First-principles data

MACE-MPA-0 (machine-learned potential) predicts that the Al<sub>Zn</sub> defect in BaYZn<sub>2</sub>Ge<sub>2</sub> (P6<sub>3</sub>/mmc) (on 1 of 12 sublattice sites) has a substitutional energy of 0.18 eV.
vdW-DF-cx gives the Se<sub>Te</sub> defect (site 3 of 3) in monoclinic TaTe<sub>2</sub> (C2/m) (on 1 of 18 sublattice sites) (remark: doubtful: it includes the strain energy of another functional's geometry) a substitutional energy of -0.76 eV.
HSE06 predicts that the I<sub>Te</sub> defect (next to 3 Ga) in a sheet of In<sub>2</sub>Ga<sub>4</sub>Te<sub>3</sub>S<sub>3</sub> (on 1 of 9 sublattice sites) (remark: doubtful: it includes the strain energy of another functional's geometry) has a substitutional energy of 1.23 eV.
PET-OMat-S (machine-learned potential) gives the Co<sub>Ir</sub> defect (site 2 of 2) in Zr<sub>4</sub>MoIr<sub>3</sub> (I4/mmm) (on 1 of 12 sublattice sites) a substitutional energy of 1.07 eV.
PBEsol gives Mo substituting for Nb (next to 2 As and 4 P) in TaNbAsP (P1) (1 in 12) a substitutional energy of 0.92 eV.
PET-OMat-S (machine-learned potential) predicts that the Hf<sub>Zr</sub> defect in double perovskite MgLa<sub>2</sub>ZrO<sub>6</sub> (on 1 of 4 sublattice sites) has a substitutional energy of -0.46 eV.
HSE06 predicts that Zn incorporated on the Ni sublattice (ZnNi) in barium nickelate (P6_3mc) (1/6 substitution) (remark: doubtful: it includes the strain energy of another functional's geometry) has a substitutional energy of 2.74 eV.
r²SCAN predicts that the Bi<sub>As</sub> defect in Pd<sub>7</sub>ZnAs<sub>2</sub>Te<sub>2</sub> (I4/mmm) (on 1 of 4 sublattice sites) has a substitutional energy of 0.61 eV.
r²SCAN predicts that the Ag<sub>Cu</sub> defect in Ti<sub>2</sub>Ta<sub>2</sub>Ru<sub>3</sub>Cu (R3m) (on 1 of 4 sublattice sites) has a substitutional energy of 1.03 eV.
r²SCAN gives vanadium incorporated on the Sn sublattice in dolomite-type BaB<sub>2</sub>SnO<sub>6</sub> (on 1 of 4 sublattice sites) a substitutional energy of -1.83 eV.
PET-OMat-S (machine-learned potential) gives Ga substituting for Si (next to 4 Hf and 4 Si) in HfSi2 (C2/c) (1 in 20) a substitutional energy of 0.15 eV.
WC gives the Sb<sub>Te</sub> defect (site 2 of 2) in LaY<sub>2</sub>In<sub>3</sub>Te<sub>6</sub> (C2/m) (on 1 of 18 sublattice sites) (remark: doubtful: it includes the strain energy of another functional's geometry) a substitutional energy of 1.10 eV.
HSE06 gives P substituting for As in Hf4IrAs (P4/mcc) (1 in 4) a substitutional energy of -0.34 eV.
rMS-RPBEl gives the Ti<sub>Hf</sub> defect (3-fold site) in Hf<sub>4</sub>BiAsP<sub>2</sub> (P-6m2) (on 1 of 16 sublattice sites) (remark: doubtful: it includes the strain energy of another functional's geometry) a substitutional energy of 0.12 eV.
HSE06 gives the Ca<sub>Mg</sub> defect in MgCd<sub>3</sub>Zn<sub>2</sub>O<sub>6</sub> (R3) (on 1 of 4 sublattice sites) a substitutional energy of -0.63 eV.
PET-OMat-S (machine-learned potential) gives the Si<sub>Ge</sub> defect in TiGeO<sub>4</sub> (P2<sub>1</sub>2<sub>1</sub>2) (on 1 of 8 sublattice sites) a substitutional energy of -2.60 eV.
PBEsol gives the Pb<sub>Tl</sub> defect (12-fold site) in AgTl<sub>3</sub>Te<sub>2</sub> (P2<sub>1</sub>/c) (on 1 of 12 sublattice sites) a substitutional energy of 0.54 eV.
PET-OMat-S (machine-learned potential) predicts that the Zn<sub>Pd</sub> defect in L12 TiPd<sub>3</sub> (on 1 of 24 sublattice sites) has a substitutional energy of 0.65 eV.
r²SCAN gives the Cd<sub>B</sub> defect in NaBTiO<sub>4</sub> (I-4) (on 1 of 5 sublattice sites) a substitutional energy of 6.43 eV.
HSE06+D3(BJ) gives the In<sub>W</sub> defect (site 1 of 2) in SnW<sub>2</sub>MoS<sub>8</sub> (Pmm2) (on 1 of 4 sublattice sites) a substitutional energy of 4.36 eV.
optB88-vdW predicts that the Ga<sub>Si</sub> defect in SrAg<sub>2</sub>SiTe<sub>4</sub> (I222) (on 1 of 4 sublattice sites) (remark: doubtful: it includes the strain energy of another functional's geometry) has a substitutional energy of -0.80 eV.
vdW-DF2 predicts that the O<sub>N</sub> defect in K<sub>3</sub>N (P6<sub>3</sub>/mcm) (on 1 of 6 sublattice sites) has a substitutional energy of -5.09 eV.
HSE06 gives B substituting for C (next to 3 Ge and 1 Si) in Ge3SiC (Cm) (1 in 6) a substitutional energy of -0.91 eV.
r²SCAN gives the Hf<sub>Ca</sub> defect in CaCuPtGe<sub>2</sub> (I-4m2) (on 1 of 5 sublattice sites) a substitutional energy of 1.33 eV.
HSE06 predicts that Ru substituting for Cu in stannite Cu2ZnGeS4 (I-42m) (1 in 8) (remark: doubtful: it includes the strain energy of another functional's geometry) has a substitutional energy of 1.86 eV.
PBEsol predicts that the Ru<sub>Ir</sub> defect in TaIrSi (F-43m) (on 1 of 16 sublattice sites) has a substitutional energy of 1.42 eV.
PBEsol gives O substituting for N (next to 3 Al and 1 Sc) in ScGaAlN3 (P63mc) (1 in 18) a substitutional energy of -1.06 eV.
r2SCAN+D3(BJ) predicts that In substituting for Ge in chalcopyrite CdGeAs2 (I-42d) (1 in 8) (remark: doubtful: it includes the strain energy of another functional's geometry) has a substitutional energy of 0.16 eV.
r2SCAN+D3(BJ) gives the P<sub>Se</sub> defect (site 2 of 4) in Ta<sub>7</sub>Se<sub>12</sub> (C2/m) (on 1 of 24 sublattice sites) a substitutional energy of 0.44 eV.
r2SCAN+SOC gives the Ge<sub>As</sub> defect (next to 2 Ga and 2 In) in ordered In<sub>0.75</sub>Ga<sub>0.25</sub>As<sub>0.75</sub>Sb<sub>0.25</sub> (Pmm2) (on 1 of 12 sublattice sites) (remark: doubtful: it includes the strain energy of another functional's geometry) a substitutional energy of 1.13 eV.
OFR2 gives Mn substituting for Hf in AlB2-type HfB2 (P6/mmm) (1 in 8) (remark: doubtful: it includes the strain energy of another functional's geometry) a substitutional energy of 3.15 eV.
PBEsol predicts that Au substituting for Zn in ilmenite-type ZnGeO3 (R-3) (1 in 8) (remark: doubtful: two programs disagree under PBEsol) has a substitutional energy of 5.24 eV.